DFT results

Formula, Symmetry, Case, Method, Remark, Result, observed
Li4Mn5Fe3O16, Cm, -, PBE+U, -, energy of formation -1.95 eV/atom, -
ZrMo5N6, "C2/m, #12", "(001) in-plane biaxial strain of +1.6%, no out-of-plane cell relaxation", DFT (PBEsol), -, "density of states within about 0.4 eV of the Fermi level 0.410 states/eV per atom; energy relative to the unstrained cell 11.66 meV/atom; mean in-plane stress, positive in tension 11.40 GPa", -
LiCl, F-43m, -, vdW-DF, -, energy of formation -2.09 eV/atom, LiCl (Fm-3m): formation enthalpy = -408.6 kJ/mol (298 K)
GeSi3O8, "P321, #150", "P321-type order, 12% pairs of dissimilar atoms", DFT (r2SCAN), -, volume 16.2 Å³/atom, -
Pd2Ni2AuIn5, Pm, -2% biaxial strain in the (001) plane, PET-MAD-S 1.6 (machine-learned potential), -, volume 18.3 Å³/atom, -
Sr2ZrNbO6, "P4/mmm, #123", under an applied pressure of 8 GPa, DFT (PBE), -, volume 13.4 Å³/atom, -
Co2NiBi6O18, "P321, #150", -, DFT (r2SCAN), -, largest spin moment on one atom 1.590 μB, -
Mn2SeTe, "P-6m2, #187", -, DFT (PBEsol), -, largest spin moment on one atom 3.973 μB, -
AgAl4, P-6m2, "+2% biaxial strain in the (11-20) plane, other dimensions held", EAM (force field), doubtful: it relaxed to a cell whose proportions differ from the given one's by over 8%, "energy relative to the unstrained cell 7.193 meV/atom; mean in-plane stress, positive in tension 2.563 GPa", -
Li3CuB4C4, "P2/m, #10", -, DFT (PBE), doubtful: the gap is so narrow that the bands may be inverted, hole mass (harmonic mean over directions) 0.381 m_e, -
AgBiSeTe, "R3m, #160", "(11-20) biaxial strain, ε = -2.4%", CHGNet 0.3.0 (machine-learned potential), -, "energy relative to the unstrained cell 0.224 meV/atom; mean in-plane stress, positive in tension -0.002 GPa", -
PdNi2, "C2/c, #15", "(010) biaxial strain, ε = -1.6%", PET-OMat-S (machine-learned potential), -, volume 12.2 Å³/atom, -